First-principles data

With HSE06@PBE, we obtain for ZnSiN2 (space group P3m1) (-0.5% uniaxial strain along [0001]) a calculated minimum direct band gap of 2.246 eV.
With DFT (LDA), we obtain for WC (space group P-6m2) (on the lattice of NbC) a density of electronic states g(E) within roughly 0.2 eV on either side of the Fermi level of 0.174 states/eV per atom and a Fermi velocity averaged over the Fermi surface of 4.934 10⁵ m/s.
With RPBE, we obtain for monoclinic LiTl2Bi3Se6 (space group C2/m) (+0.75% biaxial strain parallel to (010)) a calculated minimum direct band gap of 0.831 eV.
Calculations on Ti2GaAl (space group P4/mmm) (+2.25% biaxial strain in the (001) plane) with DFT (LDA) yield a density of electronic states g(E) within roughly 0.2 eV on either side of the Fermi level of 0.788 states/eV per atom, an energy difference ΔE with respect to the unstrained lattice of 9.046 meV atom⁻¹ and a half-trace of the in-plane stress tensor (compression negative) of 3.851 GPa.